Calculated properties

According to HSE06, an O atom (bonded to 1 C at 1.11 Å; bonded to the added C; 6.0 Å into the amorphous SiO2 from the interface) at interstitial C (charge +2; 5.2 Å into the amorphous SiO2 from the interface) in a stack of SiO2 on 4H-SiC(1-100) (remark: one small model of the interface; atoms move off their sites) has a net charge on O from ground-state IAO population analysis of -0.03 e.